Compound & Case & Method & Remark & Electron-impact ionization rate constant (Maxwellian EEDF, T$_e$ = 2 eV) [m³/s] & Electron-impact ionization rate constant (Maxwellian EEDF, T$_e$ = 3 eV) [m³/s] & Electron-impact ionization rate constant (Maxwellian EEDF, T$_e$ = 5 eV) [m³/s] & Electron-impact ionization rate constant (Maxwellian EEDF, T$_e$ = 10 eV) [m³/s] \\
\hline
gaseous MgCp(tBu) & name: (tert-butyl)(cyclopentadienyl)magnesium & binary-encounter-Bethe (BEB) theory on G0W0 levels//ωB97X-D3(BJ) & not checked against measurements & 1.2e-15 & 7.9e-15 & 4.4e-14 & 2.1e-13 \\
gaseous AsH2(OiPr) & name: isopropoxyarsine & binary-encounter-Bethe (BEB) theory on G0W0 levels//ωB97X-D3(BJ) & not checked against measurements & 3.2e-16 & 2.8e-15 & 1.9e-14 & 1e-13 \\
gaseous Au(NH3) & name: amminegold & binary-encounter-Bethe (BEB) theory on G0W0 levels//ωB97X-D3(BJ) & not checked against measurements & 1.1e-15 & 5.9e-15 & 2.7e-14 & 1e-13 \\